With r²SCAN, we obtain for wurtzite GaN containing 16.7 at.% lanthanum relative to total cations ((0001) film at +3% biaxial strain, one quasi-random Ga40La8N48 cell) (remark: the same calculation in HSE06 missed its lab check) a calculated band gap (counting any defect levels) of 1.5 eV.
Calculations on an isolated pair of neutral Cd and W atoms (lowest electronic state found, relative to the separate atoms) with scalar-relativistic PBE0 (remark: not checked against measurements; lacks spin-orbit coupling, which matters here) yield an interatomic potential energy U(r) at r = 1.8 Å of 10.39 eV, an interatomic potential energy U(r) at r = 2 Å of 4.380 eV, an interatomic potential energy U(r) at r = 2.2 Å of 1.510 eV, an interatomic potential energy U(r) at r = 2.4 Å of 0.196 eV and an interatomic potential energy U(r) at r = 2.6 Å of -0.339 eV.
Calculations on EtCOOH adsorbed on diamond(100)-(2×1), with one H on each dimer atom (coverage 0.99 per nm², intact) with HSE06-D3//r²SCAN+rVV10 (remark: not checked against measurements) yield an electronic adsorption energy ΔE_ads, exothermic negative of -0.35 eV.
Calculations on AlMe2Cl adsorbed on TiN(111), with a full layer of F in the places of the next N (coverage 1.08 per nm², intact) with r²SCAN+rVV10 (remark: an idealized termination) yield a minimum Al-F distance between adsorbate Al and surface F of 2.12 Å and a largest Δd(Al-Cl) on adsorption of 0.028 Å.
Calculations on Mg on Al's site (2.5 Å into the amorphous Al2O3 from the electrode's outer plane; nearest its centre are Mg at 0.0 Å, O at 1.9 Å and O at 2.0 Å) in a stack of amorphous Al2O3 between Mo(110) electrodes with 6.2 more O per nm² with PBEsol on r²SCAN geometries (remark: atoms' shifts narrowly missed their lab check; one small model of the interface; the stack has a lower, rebuilt form) yield an initial-state O 1s binding energy shift due to the defect, for a single atom 1.9 Å from the defect centre of -0.87 eV, a defect-induced initial-state O 1s binding-energy shift for one atom 2.0 Å from the defect center (3rd highest value among 3 site types at that distance) of -0.80 eV, an initial-state O 1s BE shift due to the defect for the atom with the 2nd highest of 3 distinct values 2.0 Å from its center of -0.58 eV, a defect-induced O 1s BE shift without final-state effects (one atom 2.0 Å from the defect center, maximum signed value of the 3 site types there) of -0.18 eV, an initial-state O 1s binding energy shift due to the defect, for a single atom 2.3 Å from the defect centre of -0.10 eV and an initial-state Al 2p binding energy shift due to the defect, for a single atom 2.8 Å from the defect centre of -0.48 eV.
Calculations on Mo(111) (bcc, clean flat surface) (155 Å² surface cell) with r²SCAN (remark: not checked against measurements) yield a fraction of reflected electrons with conserved in-plane wavevector of 1 and a fraction of electrons reflected into a different band of 0.46.
With LAK on r²SCAN geometries, we obtain for an O atom (bonded to 3 Ga at 1.90 to 2.09 Å) in amorphous Ga2O3 (defect-free, quenched sample 4) (remark: such values missed their lab check; a learned potential made the glass) a C_Q (e²qQ/h) of ¹⁷O of 4.62 MHz.
With HSE06+rVV10 on r²SCAN+rVV10 geometries, we obtain for Ga adatom on free-standing 1H-WS2 monolayer with a W monovacancy (where it lands, in a periodic sheet of 80 atoms) a highest occupied eigenvalue aligned to the electrostatic vacuum potential on the atom's side of -5.96 eV and a LUMO energy relative to the vacuum level on the atom's side of -4.98 eV.
Calculations on the initial uptake of HfCl4 after the inhibitor butanethiol (100 Pa; a full layer wherever it stays) on wurtzite CoO(0001) with 5.7 bridging OH per nm² (a model of cobalt's native oxide) versus amorphous SiO2 with 4.1 OH per nm² (precursor at 10 Pa) with transition-state theory on rev-vdW-DF2//r²SCAN+rVV10 (no better than guessing on published processes) (remark: this method missed its lab check on sticking probabilities; first steps on ideal surfaces, not a film's selectivity; one patch of a glass that a learned potential made; the slab has a lower form; this approach missed its lab check on selectivity; this method nearly closes the oxide's gap; uptake on oxidised Co may be too low) yield an orders of magnitude in uptake-rate ratio, oxidized Co over SiO2, at 150 °C of -41.4, an orders of magnitude in uptake-rate ratio, oxidized Co over SiO2, at 250 °C of -34.0 and an orders of magnitude in uptake-rate ratio, oxidized Co over SiO2, at 350 °C of -28.7.
Calculations on the initial uptake of bis(acetylacetonato)dicarbonylruthenium after the inhibitor aniline (100 Pa; a layer with a one-molecule gap in each cell wherever it stays) on Ru(0001) (clean) vs. a-SiO2 (4.1 OH nm⁻²) (precursor at 10 Pa) with transition-state theory on optB88-vdW//r²SCAN+rVV10 (no better than guessing on published processes) (remark: r2SCAN+rVV10 missed its lab check on sticking probabilities; first steps on ideal surfaces, not a film's selectivity; one patch of a glass that a learned potential made; the slab has a lower form; this approach missed its lab check on selectivity; uptake on Ru(0001) may be too high; uptake on SiO2 is rough) yield a decadic logarithm of the uptake rate ratio r(Ru(0001))/r(SiO2) at 250 °C of 9.8 and a decadic logarithm of the uptake rate ratio r(Ru(0001))/r(SiO2) at 350 °C of 8.8.
With PBE0-D3(BJ)//ωB97X-D3(BJ), we obtain for the gas-phase ligand exchange WH2Cp2 + Al(CH3)3 → WH(CH3)Cp2 + AlH(CH3)2 (remark: not checked against measurements) an enthalpy of reaction at 298 K of 80.0 kJ/mol.
Calculations on an As interstitial defect (As_i) in cubic calcium difluoride with G0W0@r²SCAN + r²SCAN relaxation energies (remark: a lower state may be missing; the host's gap may be too narrow; not converged with the cell's size; not checked against measurements) yield an E(2+/+) - E_VBM of 6.15 eV.
Calculations on SiBr2I* → SiBrI* + Br* on Si-terminated HfSi(210) (b < c < a) with rev-vdW-DF2 (remark: not checked against measurements) yield a reaction energy for separately adsorbed reactants and products of -0.43 eV.
With TASK on r²SCAN geometries, we obtain for β-Ga2O3 (C2/m) with B on 4.17% of the Ga sites (1.6×10²¹ cm⁻³) (periodic array of neutral dopants, site beside 4 O, at the undoped r2SCAN lattice, site symmetry m, no spin-orbit coupling) (remark: not checked against measurements; another form is close in energy, and other methods may prefer it) a VBM shift upon doping, with host-core alignment of 0.050 eV, a VBM spectral weight of 72 %, a VBM weight on B of 0.0 %, a ΔE_CBM (doped minus undoped, host cores aligned) of 0.044 eV, a remaining spectral weight at the bottom of the conduction band of 97 % and a B-projected weight of the conduction-band edge of 0.7 %.
With PBE0-D3(BJ)/SMD//B3LYP-D4, we obtain for the aqueous cleavage of the Si-O bond of SiF3-OSi(OSiH3)3 (a cluster model of SiO2) by HF with H3O⁺ (3 further explicit waters, etchant at 1 mol/L, its parts already together, associative path) (remark: this method missed its lab check) an activation free energy at 25 °C (largest rise from the reactants or any earlier minimum) of 59.6 kJ/mol and a log10 of the reaction rate per bond in 1/s from the Eyring equation at 25 °C with the preassociated etchant complex at 1 M of 2.3.
Calculations on glide on (111) with slip vector 1/6[11-2] in cubic Ir (iridium) [Fm-3m] (under 3% compressive strain along the plane's normal, counting the work against that constant stress) with LDA on r²SCAN geometries (remark: not checked against measurements) yield an unstable stacking fault energy γ_usf with relaxation only normal to the slip plane of 913 mJ/m² and a generalised stacking fault energy at complete slip, with relaxation restricted to the normal direction of 401 mJ/m².